compound; case; functional; remark; result
amorphous In-Zn oxide (In:Zn = 1:1); "O atom (bonded to 2 In and 2 Zn; 2.86 Å from the defect) at an O vacancy holding two H (charge +2; as one H on metal and a hydroxyl; the missing O was bonded to 3 In and 1 Zn; nearest metals Zn at 1.8 Å, In at 2.2 Å, In at 2.3 Å, In at 2.8 Å and In at 3.0 Å)"; HSE06 on r²SCAN geometries; "such values missed their lab check; a learned potential made the glass"; ¹⁷O quadrupole coupling constant (C_Q) 1.83 MHz
amorphous Ga-Zn mixed oxide with a molar Ga-to-Zn ratio of 2:1; O atom (bonded to 2 Ga and 1 Zn at 1.87 to 1.94 Å), defect-free, melt-quenched sample 4; r²SCAN with semicore states; "such values missed their lab check; a learned potential made the glass"; ¹⁷O quadrupole coupling constant (C_Q) 5.32 MHz
a-InGaZnO (In:Ga:Zn = 2:1:3); "O atom (bonded to 2 In and 1 Ga; to 3 In and 1 Ga without the defect; 1.82 Å from the defect) at interstitial H (charge +1; as a hydroxyl; nearest metals Zn at 2.4 Å, Ga at 2.4 Å, In at 2.4 Å, Zn at 2.6 Å and In at 2.7 Å)"; HSE06 on r²SCAN geometries; "such values missed their lab check; a learned potential made the glass; includes a lasting rearrangement of the glass"; ¹⁷O quadrupole coupling constant (C_Q) 4.70 MHz
amorphous In-Ga mixed oxide with a molar In-to-Ga ratio of 2:1; "O atom (bonded to 2 In and 2 Ga; to 1 In and 2 Ga without the defect; 3.17 Å from the defect) at an O vacancy holding two H (charge +2; as one H on metal and a hydroxyl; the missing O was bonded to 2 In and 2 Ga; nearest metals Ga at 1.8 Å, Ga at 1.9 Å, In at 2.7 Å, In at 3.2 Å and Ga at 3.5 Å)"; r2SCAN meta-GGA; "such values missed their lab check; a learned potential made the glass; includes a lasting rearrangement of the glass"; "¹⁷O quadrupole coupling constant (C_Q) 3.72 MHz; EFG asymmetry parameter η 0.25"